adsorbed indium cluster of 6 atoms on clean distorted cubic TaN(100), not reacted with the substrate; PBEsol (remark: the same calculation in r2SCAN+rVV10 missed its lab check; a soft, vacancy-free slab, unlike the real crystal); heaped or upright minus flat-lying energy difference 0.52 eV
a-In–Ga–Zn–O with cation ratio In:Ga:Zn = 10:1:1, In atom (bonded to 5 O; 2.61 Å from the defect) at interstitial H (charge -1; as a hydroxyl; nearest metals In at 2.6 Å, In at 2.6 Å, In at 2.7 Å, In at 2.8 Å and In at 3.1 Å); LAK on r2SCAN geometries (remark: such values missed their lab check, which had only other elements; a learned potential made the glass; it may ionize in a larger cell; metals trap two of the electrons, and in HSE06 such forms are almost never as stable as charge +1); nuclear quadrupole interaction constant C_Q(¹¹⁵In) -194 MHz